Simulation summary

- cadmium indium gallium oxide (Cd₂InGaO₅) in No. 194: SevenNet-l3i5 (machine-learned potential) volume 14.1 Å³ per atom
- LaYNb2O8 in C2, -1.5% uniaxial strain along [010]: MACE-MPA-0 (machine-learned potential) volume 13.5 Å³ per atom
- manganese nickel fluoride (Mn₃NiF₈) in No. 111: GGA-PBEsol volume 11.4 Å³ per atom
- strontium bismuth tantalum oxide (Sr₂BiTaO₆) in No. 25, at 2 GPa: r²SCAN volume 16.3 Å³ per atom